At the DFT-r2SCAN level, ThAl2 (Fd-3m) shows an incompressibility of 86 GPa.
At the DFT-r2SCAN level, Pt3Si (P2_1/m) (remark: metallic, and in good metals electrons carry most of the heat) shows a B/G ratio of 4.22, a longitudinal acoustic velocity of 4.05 km/s, a transverse speed of sound of 1.72 km/s, a Debye sound velocity vD of 1.94 km/s, a Debye temp. of 235 K and an amorphous limit of the lattice thermal conductivity of 0.68 W/(m·K).
At the DFT-r2SCAN level, Sr2NiB10 (Pbam) shows a total solar absorptance of an opaque surface of 59 %, a T_lum (film thickness 10 nm) of 30 %, a hyperbolic bandwidth of 0.08 eV and a ⟨ε2^inter⟩ (800–2500 nm) of 6.0.
According to r2SCAN + SOC, ordered Mg0.5Cd0.5Te (Pmn2_1) has a valence-band spin-splitting energy of 0.00 meV, a conduction band spin-splitting energy of 0.00 meV and a spin-splitting parameter α of the conduction band of 0.09 eV Å.